Calculations on SrZrTe₆ (space group Amm2) with vdW-DF-C09 yield an enthalpy of formation of -0.7 eV/atom.
Calculations on neutral hydrogen in an interstitial position (Hᵢ) in ordered GaAs₀.₇₅Sb₀.₂₅ (space group Amm2) (32-site supercell, all Δμ = 0 relative to the elemental phases) with DFT-PBEsol (remark: doubtful) yield a defect formation enthalpy ΔHf of 1.3 eV.
Calculations on a (100)-oriented surface of Ba₂CaB₂O₆ (space group C2/m) (12.6-Å-thick slab) with DFT-PBEsol yield a theoretical minimum direct band gap of 3.104 eV.
With DFT (LDA), we obtain for an arsenic-on-sulfur substitution (AsS) (site 1 of 3) in ordered ZrS₁.₅Se₀.₅ (space group P3m1) (8.33% As-doped) a theoretical energy separation between the highest filled and lowest empty states of 0.000 eV.
With DFT-PBEsol, we obtain for a (100)-oriented surface of ordered Hf₀.₅Ti₀.₅O₂ (space group C2) (4.9-Å-thick slab) a mean nearest-neighbor separation of 1.861 Å, a slab thickness between the outermost nuclei of 4.068 Å and a shortest nearest-neighbor distance of 1.784 Å.
With DFT-PBE, we obtain for a neutral vacant zinc site (VZn) in ordered Cd₀.₅Zn₀.₅Te (space group P4̄m2) (32-site supercell, all Δμ = 0 relative to the elemental phases) (remark: doubtful: it includes the strain energy of another functional's geometry) a defect formation enthalpy ΔHf of 1.8 eV.
Calculations on Bi substituting for Se in a sheet of WSe2 (under +1% of biaxial strain in its plane, 1 in 24) with GFN1-xTB (tight binding) yield a theoretical largest energy gap near the Fermi level of 1.374 eV and a theoretical energy separation between the highest filled and lowest empty states of 0.000 eV.
Calculations on a (101̄1)-oriented surface of SrAl₂Si₂ (space group P3̄m1) (9.7-Å-thick slab) with DFT-PBEsol yield an E_surf of 0.7 J m-2.
Calculations on a (110)-oriented surface of NiCuSe₂S₂ (space group P2/m) (8.7-Å-thick slab) with SevenNet-l3i5 (machine-learned potential) yield an E_surf of 0.1 J m-2.
With rSCAN, we obtain for a (100)-oriented surface of Ga₃AsSb₂ (space group I4̄m2) (6.3-Å-thick slab) (remark: doubtful: it includes the strain energy of another functional's geometry) an E_surf of 0.6 J m-2.
With PET-OMat-S (machine-learned potential), we obtain for a 2D sheet of Bi₃SbSe₃Te₃ (space group Cm) (1 monolayer) (remark: doubtful: it includes the strain energy of another functional's geometry) an enthalpy of formation of -0.3 eV/atom.
Calculations on a 2D sheet of GeSb₂Te₄ (space group R3m) (1 monolayer) with DFT-HSE06 (remark: doubtful: the step to a band edge, which was taken from another method's bands, may not hold here) yield a theoretical minimum direct band gap of 0.710 eV.
Calculations on Na₄MgTe₂BrCl (space group I4mm) with PBE+D3(BJ) yield a hole conductivity effective mass (directional harmonic mean) of 0.506 m_e, a Hill shear modulus of 16.68 GPa and an E_Hill of 42.03 GPa.
Calculations on Ni substituting for Pt (next to 8 Fe, 2 Pd and 2 Pt) in Fe4Pt3Pd (space group Cmmm) (8.33% Ni) with DFT-PBE yield a D(E) averaged from about 0.4 eV below to about 0.4 eV above EF of 0.766 states/eV per atom, a spin polarization P close to the Fermi level of -47.07 %, a total magnetic moment per cell of 52.71 μ_B and a highest spin magnetic moment among all atomic sites of 2.940 μ_B.
Calculations on the (100) surface of beta-Sn (space group I41/amd) (8.7 Å film) with DFT (LDA) (remark: doubtful: it includes the strain energy of another functional's geometry) yield an E_surf of 0.6 J m-2. Experiment gives Sn (I41/amd) a mean surface energy of 0.673 J/m² (at melting point, in vacuum, zero creep).
With DFT-PBE, we obtain for a (110)-oriented surface of ZrSnS₄ (space group Imma) (10.2-Å-thick slab) an electron affinity (EA) of 4.9 eV.
Calculations on a neutral B interstitial in IrCu (space group R-3m) (32-atom cell, Cu-rich) with PET-OMat-S (machine-learned potential) yield a defect formation enthalpy ΔHf of 0.3 eV.
With PET-OMat-S (machine-learned potential), we obtain for a (100)-oriented surface of TiVSi₂ (space group Immm) (5.1-Å-thick slab) an E_surf of 1.8 J m-2.
Calculations on a (001)-oriented surface of rock salt YAs (17.5-Å-thick slab) with DFT-PBEsol (remark: doubtful: it includes the strain energy of another functional's geometry) yield an E_surf of 0.8 J m-2.
Calculations on luzonite-type In₀.₂₅Ga₀.₇₅P with RPBE yield a volume per atom of 23 Å³ per atom.
With GFN1-xTB (tight binding), we obtain for ordered Sn₀.₂₅Si₀.₇₅C (space group P4̄3m) a theoretical largest energy gap near the Fermi level of 2.102 eV and a theoretical energy separation between the highest filled and lowest empty states of 2.102 eV.
With PBE+D3(BJ), we obtain for AuSn₂Sb₂ (space group Aea2) (remark: doubtful: it includes the strain energy of another functional's geometry) an enthalpy of formation of 0.0 eV/atom.
With DFT-PBEsol, we obtain for LiSrAl₂InP₄ (space group P4̄2m) an enthalpy of formation of -0.5 eV/atom.
Calculations on a zirconium-on-hafnium substitution (ZrHf) (next to 6 N) in Hf₂Ti₂CN₃ (space group R3m) (25% Zr-doped) with DFT-PBEsol yield an a of 3.115 Å, a c-axis lattice parameter of 30.31 Å, an average distance from the dopant site to its 6 nearest neighbors of 2.245 Å and a volumetric strain based on volume per atom of 0.468 %.
With DFT-r2SCAN, we obtain for a neutral vacant zinc site (VZn) in α-PbO2-type ZnF₂ (24-atom host supercell) a mean outward NN displacement Δr around the defect of 0.185 Å and a maximum displacement of a host atom from its unrelaxed position of 0.211 Å.
With DFT (LDA), we obtain for the (10-10) surface of MnPdGe (space group P-62m) (10.0 Å film) a net magnetization of 1.1 Bohr magnetons per atom.
With HSE06@PBE, we obtain for a (001)-oriented surface of pyrite-type GeO₂ (9.5-Å-thick slab) an IP of 8.9 eV.
Calculations on a lead-on-indium substitution (PbIn) in InGaAl₂N₄ (space group P4̄2m) (substitution level 1/4) with DFT-PBE yield an a of 4.626 Å, a c-axis lattice parameter of 4.620 Å, an average distance from the dopant site to its 4 nearest neighbors of 2.231 Å and a volumetric strain based on volume per atom of 1.757 %.
With DFT (LDA), we obtain for a neutral Se-on-W antisite (site 1 of 2) in NbW2MoSe8 (space group Pmm2) (24-atom cell, from the pure elements) (remark: doubtful: it includes the strain energy of another functional's geometry) a defect formation enthalpy ΔHf of 3.6 eV.
With DFT-PBE, we obtain for neutral antisite selenium on the germanium sublattice (SeGe) (next to 2 S and 1 Se) in a sheet of ordered GeS₀.₅Se₀.₅ (32-atom host supercell) a theoretical energy separation between the highest filled and lowest empty states of 0.449 eV.
With EAM (force field), we obtain for a (111)-oriented surface of Ag₃Pt (space group Pm3̄m) (6.9-Å-thick slab) an E_surf of 1.2 J m-2.
Calculations on InGaBi2 (space group P-4m2) with DFT-PBEsol yield a D(E) averaged from about 0.4 eV below to about 0.4 eV above EF of 0.344 states/eV per atom.